Simulation summary

Formula & Symmetry & System & measured & Method & Remark & Valence band maximum below the vacuum level [eV] \\
\hline
2H-WSSe & - & isolated sheet, 3 layers & - & DFT (r2SCAN) & doubtful & 3.82 \\
rhombohedral SrPbF$_4$ & R$\bar{3}$m, no. 166 & (11$\bar{2}$0) slab, 4.2 Å film & - & DFT (PBE) & - & 6.75 \\
trigonal ordered Ga$_{0.5}$Al$_{0.5}$P$_{0.5}$Sb$_{0.5}$ & P3m1, no. 156 & (11$\bar{2}$0) slab, 6.1 Å film & - & DFT (r2SCAN) & - & 5.25 \\
ZnSnSb2 & I-42d & (110) surface, 6.7 Å film & - & HSEsol & - & 4.99 \\
B2 CsI & - & (110) slab, 12.7 Å film & CsI (Pm-3m): ionisation energy = 6.45 eV (photoelectric threshold) & hybrid DFT (HSE06) & - & 5.62 \\
hexagonal K$_3$P & P6$_3$/mmc, no. 194 & (0001) slab, 15.2 Å film & - & PBE0@PBE & - & 2.92 \\
ScBiSb$_2$Se$_2$Te$_4$ & - & isolated sheet & - & hybrid DFT (HSE06) & doubtful & 5.73 \\
β-Ga$_2$O$_3$ & C2/m, no. 12 & (100) slab, 17.9 Å film & - & HSE06@PBE & - & 8.37 \\